Compound & Symmetry & System & Functional & Remark & Result \\
\hline
Ge$_{6}$Si$_{5}$C & P3m1 & neutral missing Si atom (v$_{Si}$) (site 5 of 5), pure-element reservoirs, 36-atom supercell & PET-OMAD-S (machine-learned potential) & - & defect formation energy 2.93 eV \\
NbWMo2S8 & P1 & neutral S vacancy (site 6 of 8), 24-atom cell & r2SCAN+D3(BJ) & - & N(E) within ~0.4 eV of E$_{F}$ 0.228 states/eV per atom \\
Mg$_{2}$CdZn$_{2}$S$_{5}$(11$\bar{2}$0) surface & R3m & film 3.9 angstroms in thickness & DFT (PBE) & - & calculated minimum direct band gap 2.617 eV \\
ordered GaAs$_{0.25}$Sb$_{0.75}$ & R3m & Si incorporated on the Ga sublattice (Si$_{Ga}$) (site 3 of 4), doped with 25% silicon & PBE+D2 & - & N(E) within ~0.4 eV of E$_{F}$ 0.250 states/eV per atom \\
scandium tantalate & Cmmm & - & DFT (PBE) & - & calculated minimum direct band gap 2.558 eV \\
ordered AlP$_{0.25}$As$_{0.75}$ & Pmm2 & neutral Al on the P site (Al$_{P}$), biaxially strained by -2.4% in the (001) plane, cell of 32 atoms & r2SCAN meta-GGA & doubtful & M$_{tot}$ per cell 0.078 Bohr magnetons \\
indium monoselenide & R3m & 2D slab, 3 monolayers & DFT-LDA & - & IP 5.70 eV \\
vanadium pentoxide & Pnma & neutral missing vanadium atom (Va$_{V}$) (5-fold site), calculated in a cell of 28 atoms & DFT (PBE) & - & M$_{tot}$ per cell 0.999 Bohr magnetons \\
ordered Mg$_{0.5}$Cd$_{0.5}$S(11$\bar{2}$0) surface & P3m1 & film 8.2 angstroms in thickness & WC & - & IP 6.32 eV \\
Ga$_{2}$Al$_{3}$P$_{2}$As$_{3}$(11$\bar{2}$0) surface & R3m & film 7.9 angstroms in thickness & DFT (PBEsol) & - & IP 5.35 eV \\
ordered W$_{0.5}$Mo$_{0.5}$Si$_{2}$(110) surface & P4/mmm & film 9.1 angstroms in thickness & DFT (PBE) & - & E$_{vac}$ − E$_{F}$ 4.29 eV \\
HfCoSi & F-43m & (110) surface, 6.1 Å film & DFT (PBE) & - & E$_{vac}$ − E$_{F}$ 4.03 eV \\